{"formula": "InGaZnO4 quenched into the amorphous state at 3 K ps⁻¹", "case": "O atom (bonded to 1 In, 1 Ga and 1 Zn; 2.54 Å from the defect) at interstitial H (charge -1; as H on metal; nearest metals Zn at 1.7 Å, In at 1.8 Å, In at 2.8 Å, Ga at 3.3 Å and Zn at 3.5 Å)", "xc": "r²SCAN", "remark": "not checked against measurements; a learned potential made the glass; usually not the lowest form at this charge; without the cell's charged background, about 0.2 eV higher per unit of positive charge; with the core hole its sign may differ", "initial-state O 1s core-level binding energy shift relative to the O average in the defect-free film [eV]": 0.25, "O 1s BE shift (initial state only, same atom, defective minus pristine) [eV]": -0.05}